DFT results

With HSE06 on r²SCAN geometries, we obtain for an In atom (bonded to 5 O at 2.02 to 2.26 Å) in reduced-density amorphous InGaZnO4 (ρ = 5.24 g cm⁻³) (defect-free, quenched sample 6) (remark: such values missed their lab check, which had only other elements; a learned potential made the glass) a ¹¹⁵In quadrupole coupling C_Q (eQV_zz/h) of -371 MHz.